Simulation summary

## otherwise clean Si(001)-2×1, band of the bend of SiH bonded to three Si (2 modes per cell) at the reacting site before the step H* + Cl* → HCl(g) (at neighbouring atoms of two dimers in one row (Si-H and Ge-Cl)), 2.4 nm² cell
r2SCAN+rVV10 results
remark: not checked against measurements; this method's intensities are noisy on Si and Ge, and weak ones by twofold or more
absolute IR intensity A per cell (E-field perpendicular to the surface): 0.0 km/mol